{"formula": "Ru4Al3B2", "sg": "P4/mmm, No. 123", "case": "neutral C_i, vs. pure elements, 36 atoms/cell", "xc": "DFT (LDA)", "remark": "doubtful: it includes the strain energy of another functional's geometry", "defect formation energy [eV]": 2.6}
{"formula": "K5PdO2Br", "sg": "P4/mmm", "case": "neutral Br-on-Pd antisite, 36-atom cell, from the pure elements", "xc": "DFT-PBEsol", "defect formation energy [eV]": -0.5}